DFT results

[GGA-PBEsol] K2CuCoH6 (P-3m1), (11-20) surface, 5.6 Å film: CBM depth below vacuum = 1.37 eV
[r2SCAN meta-GGA] Ti5Ge3 (P63/mcm), substitutional cobalt impurity at the germanium site, substituted fraction x = 1/12: lattice parameter a = 7.522 Å, lattice parameter c = 5.197 Å, average of the 11 shortest interatomic distances from the doping site = 2.695 Å, relative variation of the volume per atom = -0.760 %
[GGA-PBEsol] Au2Ho(001) slab (I4/mmm), film thickness 9.0 Å (remark: doubtful): average DOS within approximately ±0.2 eV of the Fermi level = 2.523 states/eV per atom
[HISS] YRuSi (P4/nmm), (100) surface, 18.7 Å film: computed bandgap = 0.00 eV
[PBEsol+DMFT] ZnNi5Pt6 (Immm): largest paramagnetic-state d-shell local moment at long times = 0.355 μ_B, maximum equal-time d-shell moment = 1.066 μ_B, mass enhancement m*/m = 1.643
[r2SCAN meta-GGA] rhombohedral KO3I (R3m), (11-20) surface, 12.3 Å film: mean distance to the closest neighbouring atom = 2.000 Å, distance between the top and bottom atomic planes of the slab = 11.07 Å, minimum nearest-neighbour distance = 1.799 Å
[ωB97X] MgTe2 (Pnnm), Se substituting for Te, 1 in 32: computed max. energy gap near EF = 5.845 eV, computed HOMO-LUMO energy gap ΔEHL = 5.845 eV
[optB88-vdW] Pd2Ca3As4 (C2/m) (remark: doubtful: it includes the strain energy of another functional's geometry): heat of formation = -0.88 eV per atom